{"compound": "the reaction Mo(NH3)(CO)2* → Mo(CO)2* + NH3* on Mo/N-terminated β-Mo2N(001)", "method": "harmonic transition-state theory on RPBE//rev-vdW-DF2", "remark": "the surface itself rearranges; the program warned about an electronic state", "log10 of the site-normalized backward rate constant in s⁻¹ at unit coverages, 300 °C": 4.9}
{"compound": "the reaction Ir(cyclo[CH2CHCHCHCHCH])* → Ir* + cyclo[CH2CHCHCHCHCH]* on Ir(111)", "method": "rev-vdW-DF2", "remark": "this method puts whole depositions too far uphill", "reaction energy at infinite separation of the adsorbed species [eV]": 0.10}
{"compound": "wurtzite GaN with Ca on 16.7% of the cation sites and Hf on 16.7% of the cation sites", "system": "(0001) film at 0% biaxial strain, one quasi-random Ga32Ca8Hf8N48 cell", "method": "r2SCAN meta-GGA", "remark": "not checked against measurements", "longitudinal acoustic velocity along c (open circuit) [km s⁻¹]": 6.14}
{"compound": "a-In–Ga–Zn–O with cation ratio In:Ga:Zn = 10:1:1", "system": "In atom (neighbours O at 2.10, 2.12, 2.18, 2.22, 2.28 and 2.43 Å; nearest metal Zn at 3.14 Å), defect-free quenched configuration #3", "method": "r²SCAN ΔSCF", "remark": "not checked against measurements; a learned potential made the glass", "E_B(In 3d) − ⟨E_B(In 3d, defect-free film)⟩ [eV]": 0.02}
{"compound": "interstitial F at the (011) twin boundary in MnP-type NiSi", "system": "1.51 solute atoms per nm²", "method": "PBEsol + Landauer transport", "remark": "the same calculation in r2SCAN missed its lab check on pure metals' clean boundaries; may not be converged", "change in specific resistance relative to the clean grain boundary [fΩ m²]": 0.44, "ASR (area-specific resistance) [fΩ m²]": 2.22, "mean electron reflectance [%]": 55.9, "G/A (Landauer) [×10¹⁵ S/m²]": 0.2516}
{"compound": "HfO2(-111) (monoclinic, fluorinated, F coverage 18.3 nm⁻²)", "system": "N atom (bonded to 2 C and Hf, and to Hf of the surface; N-C 1.48 to 1.49 Å, N-Hf 2.35 Å, N-surface Hf 2.16 Å) of intact adsorbed Hf(NMe2)4, adsorbate coverage of 0.76 per nm²", "method": "r²SCAN+rVV10", "remark": "the surface is metastable, as it has a lower form; a bond of the surface opens", "z − z(top heavy atom of the adsorbate-free surface) [Å]": 1.2}
{"compound": "hydroxylated monoclinic ZrO2(-111), with 4.5 bridging OH per nm², after replacing 3.0 OH per nm² by Br", "system": "reaction OH(surface) + 1/2 Br2(g) → Br(surface) + 1/2 O2(g) + 1/2 H2(g), 1.33 nm² cell", "method": "HSE06//r²SCAN+rVV10", "remark": "not checked against measurements", "ΔE_r averaged over coverage from 0 to this value [eV]": 1.53}
{"compound": "WC (tungsten carbide)", "space_group": "P-6m2, #187", "system": "cleavage along the (10-10) plane, WC-type, cleaved between atomic layers 1.68 Å apart to give C- and W-terminated surfaces", "method": "r2SCAN meta-GGA", "traction at a rigid opening displacement of 0.15 Å [GPa]": 39.4, "traction at a rigid opening displacement of 0.3 Å [GPa]": 59.3, "traction at a rigid opening displacement of 0.45 Å [GPa]": 66.8, "traction at a rigid opening displacement of 0.52 Å [GPa]": 67.5, "traction at a rigid opening displacement of 0.6 Å [GPa]": 66.7, "traction at a rigid opening displacement of 0.8 Å [GPa]": 60.6}
{"compound": "one F atom filling a single Mo vacancy 1.5 Å beneath the Si-terminated (110) facet of Mo3Si", "system": "off-site relaxation of F", "method": "r²SCAN+rVV10 on rescaled rev-vdW-DF2 geometries", "remark": "the same calculation in rev-vdW-DF2 missed its lab check on pure metals; metastable, as the impurity lies lower away from the site", "substitution energy of F for Mo (F referenced to gas-phase HF minus ½ H2, Mo to solid Mo) [eV]": 2.17, "E_segr from a like site at 4.1 Å depth to this site (negative if exothermic) [eV]": -1.31}
{"compound": "w-GaN:In with In at 8.33% of cation sites", "system": "(0001) film, biaxial strain ε = +1%, one Ga44In4N48 quasirandom cell, no domain walls", "method": "DFT-LDA", "remark": "the same calculation in r2SCAN+rVV10 missed its lab check", "d33,f (clamped film, out-of-plane) [pm/V]": 2.65}
{"compound": "clean Pt(111) surface", "system": "one impact of a neutral 6.8 eV Xe atom, projectile launched 45° from the normal, aimed to miss one top-layer platinum atom by 1.09 Å and another by 1.00 Å, 0 K substrate, taken when the projectile feels the strongest force", "method": "r2SCAN meta-GGA", "remark": "not checked against measurements; one trajectory, not a mean", "PE vs. resting slab + distant projectile [eV]": 3.09}
{"compound": "AlN(10-10), with one NH2 on each top Al and one H on each top N", "system": "band of the antisymmetric Al-N stretch of NH bonded to three Al (mixed with the skeletal bend at NH bonded to three Al; skeletal bend at Al bonded to four N; 9 modes per cell), 0.9 nm² cell", "method": "DFT (PBEsol)", "remark": "not checked against measurements; rough, from few k-points", "in-plane infrared intensity I_x + I_y per cell [km/mol]": 3200}
{"compound": "gaseous SnFBr", "system": "name: bromofluorotin", "method": "r²SCAN-D4//ωB97X-D3(BJ)", "remark": "not checked against measurements", "ionisation energy (vertical) [eV]": 10.10, "adiabatic ionization potential [eV]": 9.98, "vertical electron affinity (VEA) [eV]": 1.29, "EA (adiabatic) [eV]": 1.49, "E(neutral) − E(anion) at the anion's equilibrium geometry [eV]": 1.60}
{"compound": "a layer of atomic F on the Al-terminated θ-CuAl2(001) surface", "system": "5.5 F atoms/nm²", "method": "r²SCAN+rVV10 on rescaled rev-vdW-DF2 geometries", "remark": "the same calculation in rev-vdW-DF2 missed its lab check on pure metals", "mean adsorption energy per F atom (F taken from gaseous HF minus ½ H2, negative if exothermic) [eV]": -1.95}
{"compound": "gas-phase reaction SiH3N(C(CH3)(NCH(CH3)2))(CH(CH3)2) → SiHN(C(CH3)(NCH(CH3)2))(CH(CH3)2) + H2", "method": "r²SCAN-D4//PBE0-D3(BJ)", "remark": "not checked against measurements", "molar reaction enthalpy at 298 K [kJ mol⁻¹]": 104.6}
{"compound": "reactant complex of the gas-phase reaction Si(CH3)3(N(CH3)2) + Si(NH2)(OSiH3)3 → Si(CH3)3(NH2) + Si(OSiH3)3(N(CH3)2)", "system": "singlet; second reactant: a molecular model of an amino group on oxide; surface modeled: silicon oxynitride", "method": "r²SCAN-D4//ωB97X-D3(BJ)", "remark": "not checked against measurements", "H − H(separated reactants) at 298 K [kJ mol⁻¹]": -31.3}